Calculated properties

Task: estimate the HSE06-D3(BJ)//r2SCAN+rVV10 result for the reaction La-O-H* + GaMe3 → La-O-GaMe2* + CH4 (next cycle's ligand exchange; following O-H* + LaCp3 → O-La(C5H5)2* + CpH and then O-La(C5H5)2* + H2O → O-La(C5H5)(OH)* + CpH and then O-La(C5H5)(OH)* + H2O → O-La(OH)2* + CpH; the grafted La is bonded to two O and two OH of the surface) on α-cristobalite SiO2(101) with a single-silanol density of 4.9 nm⁻² (simulation box cross-sectional area: 1.63 nm2) (remark: the starting surface has a lower form).
Answer: theoretical HOMO–LUMO gap of the thin slab before reaction (including surface states) 6.73 eV, E_HOMO − E_vac of the slab before the reaction step -7.96 eV, position of the initial slab's lowest empty electronic state relative to E_vac -1.23 eV, theoretical electronic gap of the thin slab model with its surface states in the TS structure 5.37 eV, theoretical energy gap of the reacted thin slab including surface states once any gaseous product has left 5.65 eV and highest occupied level of the slab relative to the vacuum level after the reaction and removal of any gaseous product -6.78 eV